Calculated properties

| Crystal | Case | Functional | Remark | Result |
|---|---|---|---|---|
| acid hydrolysis of the Si–N bond in the silicon nitride cluster model Si(OH)₃-NHSiF₃ by H₃O⁺ in aqueous solution | microsolvated by 3 extra waters, 1 mol/L etchant, associative route | PBE0-D3(BJ)/SMD//B3LYP-D4 | this method missed its lab check; probably too high, as the hydronium must stay beside the bond | Gibbs free energy of the reactant complex relative to the separated reactants at 25 °C 25.7 kJ mol⁻¹; ΔG‡(TS1) vs. separated reactants (Si–O formation, 25 °C) 82.1 kJ mol⁻¹; free energy ΔG of the reaction intermediate referenced to infinitely separated reactants (adduct, 25 °C) 57.7 kJ mol⁻¹; ΔG(separated reactants → TS2) for Si–N bond cleavage with transfer of hydrogen at 25 °C 53.7 kJ mol⁻¹; ΔG(separated reactants → product complex) at 25 °C 11.9 kJ mol⁻¹ |
| gaseous Sn(acac)2 | name: bis(acetylacetonato)tin | binary-encounter-Bethe (BEB) theory on Hartree-Fock orbitals with an ωB97M-V threshold | not checked against measurements | peak total electron-impact ionisation cross-section 30.7 Å²; electron energy at the peak of the ionisation cross section 80 eV |
| Al/Co-terminated CoAl(110) with adsorbed AlHF₂ | - | detailed balance with unit sticking on rev-vdW-DF2 | this method missed its lab check on binding energies | desorption rate constant at 200 °C, log10(k/s⁻¹) -10.7; desorption rate constant at 300 °C, log10(k/s⁻¹) -6.0; desorption rate constant at 400 °C, log10(k/s⁻¹) -2.7 |
| Cl at an Al site of the [1-10] Σ9 (221) symmetric tilt grain boundary in RuAl with the CsCl structure | solute concentration at the boundary of 1 atom/0.80 nm² | DFT (PBEsol) | not checked against measurements | Rice-Wang embrittlement energy per solute atom, signed negative for embrittlers and positive for cohesion enhancers, solute at its lowest-energy site on either fracture surface -3.64 eV |
| non-crystalline Al₂O₃ | reaction Al-O + CH3OH → Al-OCH3 + H-O of one molecule with one Al-O bond, at one 1.91 Å bond picked as typical, with the attacked Al bonded to 5 O, and the leaving O to 4 Al at angles of 91°, 92° and 156° to the bond, in the product | r2SCAN+rVV10 | a learned potential made the glass; other bonds change too; the attacked bond doesn't fully break | attacked-Al Bader charge 2.52 e; AIM charge on the departing oxygen atom -1.53 e; QTAIM charge of the molecule's O atom -1.39 e; Bader charge on the transferred H atom 0.64 e |
| amorphous SiO2 with 4.1 OH per nm² | reaction O-H* + SiH2Me2 → O-SiHMe2* + H2 (first ligand exchange), 1.45 nm² cell | transition-state theory on HSE06-D3(BJ)//r2SCAN+rVV10 with a CCSD(T) cluster correction | r2SCAN+rVV10 missed its lab check on barriers; one patch of a glass that a learned potential made | log10 of the pseudo-first-order rate constant (s⁻¹) for reaction of a free site with the gas at 1 Torr and 100 °C -13.7; log10 of the pseudo-first-order rate constant (s⁻¹) for reaction of a free site with the gas at 1 Torr and 200 °C -10.5; log10 of the pseudo-first-order rate constant (s⁻¹) for reaction of a free site with the gas at 1 Torr and 300 °C -8.4; log10 of the pseudo-first-order rate constant (s⁻¹) for reaction of a free site with the gas at 1 Torr and 400 °C -6.9; log10 of the rate constant (s⁻¹) for reaction from the adsorbed state at 100 °C -11.3; log10 of the rate constant (s⁻¹) for reaction from the adsorbed state at 200 °C -6.4 |
| otherwise H-covered Ge(001)-2×1 | reaction SiH3CH3(g) → SiH3* + CH3* (dissociative adsorption) at the two atoms of one dimer (bare Ge and bare Ge), 2.56 nm² cell | transition-state theory on rev-vdW-DF2//r2SCAN+rVV10 | r2SCAN+rVV10 missed its lab check on barriers | log10 of the gas-surface reaction rate in s⁻¹ per free site at a reactant gas pressure of 1 Torr and 300 °C -9.1; log10 of the gas-surface reaction rate in s⁻¹ per free site at a reactant gas pressure of 1 Torr and 400 °C -7.5; log10 of the gas-surface reaction rate in s⁻¹ per free site at a reactant gas pressure of 1 Torr and 500 °C -6.3; log10 of the rate constant in s⁻¹ from the adsorbed state at 300 °C -2.0; log10 of the rate constant in s⁻¹ from the adsorbed state at 400 °C 0.1; log10 of the rate constant in s⁻¹ from the adsorbed state at 500 °C 1.6 |
| amorphous InGaZnO₄ cooled from the melt at 3 K/ps | O atom (bonded to 1 In, 1 Ga and 2 Zn at 1.92 to 2.31 Å), sample 2, generated by quenching, no defect introduced | HSE06 on r2SCAN geometries | such values missed their lab check; a learned potential made the glass | ¹⁷O QCC (C_Q) 1.87 MHz |
| polar o-Hf₀.₅Zr₀.₅O₂ with 3.12% of the cations replaced by Sr and 1.56% of the O sites left vacant as compensation | (111) film, 0% biaxial strain, one Zr₁₆Hf₁₅SrO₆₃ SQS | r2SCAN+rVV10 | not checked against measurements | lattice parameter a 5.260 Å; b lattice parameter 5.048 Å; lattice constant c 5.086 Å |
| S in place of one Si atom 3.1 Å below the Si-terminated PtSi(011) surface | axes b < a < c | rev-vdW-DF2 | this method missed its lab check on pure metals | substitutional formation energy E_f (μ_S from gaseous H₂S minus H₂, μ_Si from bulk solid Si) 2.00 eV; energy change on moving the impurity to this site from an equivalent site 5.1 Å below the surface 0.25 eV |
| S in place of one Rh atom 0.7 Å below the stepped Rh(211) surface | S relaxes off the site | r2SCAN+rVV10 on rescaled rev-vdW-DF2 geometries | the same calculation in rev-vdW-DF2 missed its lab check on pure metals; the slab may have a lower magnetic state; metastable, as a structure with a displaced host atom lies over 1 eV lower | substitutional formation energy E_f (μ_S from gaseous H₂S minus H₂, μ_Rh from bulk solid Rh) -0.97 eV |
| 4H-SiC (P63mc) with a substitutional Sn concentration of 1.0×10²¹/cm³ (2.08% of Si lattice sites) | dopants: neutral and periodic, site: hexagonal, neighbors: 4 C, lattice: undoped r2SCAN, site symmetry: 3m, SOC: off | DFT (r2SCAN) | not checked against measurements; another form is close in energy, and other methods may prefer it | CB velocity ratio (doped/undoped, corrected for zone folding, at the EF expected for 1 e⁻ per dopant) 1; unfolded conduction-band spectral weight at the Fermi level expected for one electron per dopant 98 %; contribution of tin orbitals to the conduction band at the hypothetical Fermi surface for one electron per dopant 1.3 %; replaced-atom character of the undoped conduction band at the energy corresponding to a filling of one electron per dopant 1.5 % |
| layer of atomic O on the Ir(111) surface | 10.3 × 10¹⁴ O atoms/cm² | BEEF-vdW on rescaled rev-vdW-DF2 geometries | the same calculation in rev-vdW-DF2 missed its lab check on pure metals | mean adsorption energy per O atom (O taken from gaseous H2O minus H2, negative if exothermic) 1.00 eV |
| Ru(0001) (clean surface) | O atom (bonded to 3 Ru of the surface; one of 2 alike) of reacted O2 (split into 2 × O (on Ru)), at a coverage of 0.99/nm² | r2SCAN ΔSCF on r2SCAN+rVV10 geometries | not checked against measurements; other products may be lower | oxygen 1s core-electron binding energy shift (ΔCEBE) from O bonded to 2 H in gaseous H₂O, after addition of the work function of the surface without adsorbate -4.70 eV; initial-state O 1s binding energy shift (vs. O bound to 2 H in gaseous H₂O, work function of the adsorbate-free surface added) 1.80 eV; relaxation contribution to the O 1s chemical shift relative to O bonded to 2 H in the free H₂O molecule, after addition of the adsorbate-free substrate's work function -6.50 eV |
| gaseous RuCpMe(CO)2 | name: dicarbonyl(cyclopentadienyl)(methyl)ruthenium | ωB97M-V//ωB97X-D3(BJ) | - | energy change on structural relaxation of the cation after vertical ionization -0.57 eV |
| parallel bilayer BN on the sliding pathway with initial state Ab Bc and final state Ab Ca | +1% equibiaxial strain, bottom-up stacking notation, uppercase anions | DFT-LDA | not checked against measurements | lattice constant set equal to that of the correspondingly strained monolayer 2.514 Å; shift in the vacuum electrostatic potential step, Δ(V_above − V_below) -319.2 mV; half the magnitude of the change in 2D out-of-plane polarization on switching 1.413 pC/m; interlayer sliding barrier 4.88 meV per unit cell; barrier height per unit area along the sliding path 0.892 meV/Å^2; maximum interlayer shear stress 307 MPa |